| Compound | Symmetry | System | Method | Result |
|---|---|---|---|---|
| TiSiO₄ | Cmmm, #65 | - | GGA-PBEsol | K0 256 GPa |
| HfMn₃Fe₃SiGe₅ | P2, #3 | +1.6% biaxial strain parallel to (100) | GGA-PBEsol | electronic DOS in a window of about ±0.4 eV centered on the Fermi energy 0.680 states/eV per atom; spin polarization P close to the Fermi level -22.86 %; maximum site-projected spin moment 1.879 μ_B; strain energy 7.693 meV per atom; average of the two in-plane principal stresses (tension taken as positive) 5.716 GPa |